[RPBE//r²SCAN+rVV10] GaN(10-10), with one F on each top Ga and one H on each top N, etch step *GaF + *N + HF(g) + HF(g) → *GaF-F + *N-H + HF(g) (HF splitting its H-F bond over GaF and N, with a second HF as the proton's relay), 0.99 nm² cell (remark: not checked against measurements; a higher saddle may lie on the way; a lower path may exist; the molecule first splits at other atoms; the saddle covers only a later part of the step): activation barrier (from the adsorbed state) = 2.21 eV, transition-state energy (relative to the separated reactants) = 1.92 eV
[DFT-r2SCAN] Cl on O's site in amorphous In-Ga-Zn oxide (In:Ga:Zn = 5:1:6), at an O site originally bonded to Zn at 1.91 Å, Zn at 1.93 Å, Zn at 1.94 Å, Zn at 1.98 Å (remark: a learned potential made the glass; not checked against measurements; one site in one model): Fermi level, counted upwards from the conduction band minimum, at which the ion takes two electrons and parts into a neutral O vacancy and a distant ion (charge +1) = 0.73 eV
[HSE06 on r²SCAN+rVV10 geometries] wurtzite-type AlN with calcium substituted on 8.33% and zirconium on 8.33% of the cation sites, uniform switching path through layered-hexagonal, (0001) film, ε_biax = 0%, one quasirandom Al40Ca4Zr4N48 cell (remark: not checked against measurements): switching barrier = 357.6 meV per formula unit
[LAK on r²SCAN geometries] non-crystalline Ga-Zn oxide of metal composition Ga:Zn = 1:5, Zn atom (bonded to 4 O; 3.83 Å from the defect) at an O vacancy (charge +2; the missing O was bonded to 4 Zn; nearest metals Zn at 2.3 Å, Zn at 2.4 Å, Zn at 2.6 Å, Zn at 3.3 Å and Zn at 3.4 Å) (remark: such values missed their lab check; a learned potential made the glass): quadrupole coupling C_Q of ⁶⁷Zn = -16.8 MHz
[DFT-r2SCAN] a-In–Ga–Zn–O with cation ratio In:Ga:Zn = 2:1:3, Ga atom (bonded to 4 O at 1.80 to 1.88 Å), undefected host, quenched structure no. 7 (remark: such values missed their lab check; a learned potential made the glass): quadrupole coupling C_Q of ⁷¹Ga = -13.3 MHz, field-gradient asymmetry η = 0.26
[HSE06 on r²SCAN geometries] non-crystalline Ga-Zn oxide of metal composition Ga:Zn = 2:1, O atom (bonded to 2 Ga and 1 Zn; 1.74 Å from the defect) at interstitial H (charge -1; as a hydroxyl; nearest metals Zn at 2.4 Å, Ga at 2.4 Å, Ga at 2.4 Å, Zn at 2.5 Å and Ga at 2.6 Å) (remark: such values missed their lab check; a learned potential made the glass; metals trap two of the electrons; includes a lasting rearrangement of the glass; the sign means little, as η is near 1): quadrupole coupling C_Q of ¹⁷O = -4.11 MHz
[PBE0-D3(BJ)//ωB97X-D3(BJ)] Cl + Ta(CH3)3Cl2 → HCl + Ta(CH2)(CH3)2Cl2 (abstraction, gas phase) (remark: the same calculation in ωB97M-V missed its lab check on activation energies; the saddle lies below the separated products): activation enthalpy at 298 K (from separated reactants, doublet path) = -37.1 kJ/mol
[LAK on r²SCAN geometries] non-crystalline Ga-Zn oxide of metal composition Ga:Zn = 5:1, Ga atom (bonded to 4 O and 1 H; to 4 O without the defect; 1.74 Å from the defect) at an O vacancy with two H 2.7 and 4.2 Å away (charge +2; as one H on metal and a hydroxyl; the missing O was bonded to 3 Ga; the metals nearest to the vacant site are Ga at 2.0 Å, Ga at 2.1 Å, Ga at 2.4 Å, Ga at 2.8 Å and Ga at 3.4 Å) (remark: such values missed their lab check; a learned potential made the glass; the sign means little, as η is near 1): quadrupole coupling C_Q of ⁷¹Ga = -17.6 MHz